Calculated properties

formula, space group, case, theory, result
HgZn2, Fd-3m, -, r2SCAN+rVV10, density ρ 10.85 g/cc; atomisation energy per atom 1.25 eV/atom; density of states at the Fermi level 0.302 per eV per atom
AgInAlOF₅, Imma, -, r2SCAN+rVV10, density ρ 4.55 g/cc; E_compound − E_competing phases 60 meV atom⁻¹; atomisation energy per atom 4.61 eV/atom
Cu₂Pd₃O₈, C2/m, -, r2SCAN+U, density ρ 6.62 g/cc; E_compound − E_competing phases 34 meV atom⁻¹
TlBiS4, P4/mcc, no spin, r2SCAN+rVV10, density ρ 6.37 g/cc; atomisation energy per atom 3.12 eV/atom; density of states at the Fermi level 0.011 per eV per atom
BaSr₃Sc₂Ga₂O₁₀, P2₁, -, r²SCAN, density ρ 5.04 g/cc; E_compound − E_competing phases 5 meV atom⁻¹; atomisation energy per atom 5.82 eV/atom
Lu₅In₅Te₈Se₂, R3m, -, r²SCAN, density ρ 6.83 g/cc; E_compound − E_competing phases 50 meV atom⁻¹; atomisation energy per atom 3.97 eV/atom
Ca₈GeSb, P4mm, -, vdW-DF-cx, density ρ 2.43 g/cc; E_compound − E_competing phases 78 meV atom⁻¹; density of states at the Fermi level 0.78 per eV per atom
Al₂CTe, P4₁2₁2, -, r²SCAN, density ρ 4.21 g/cc; atomisation energy per atom 4.52 eV/atom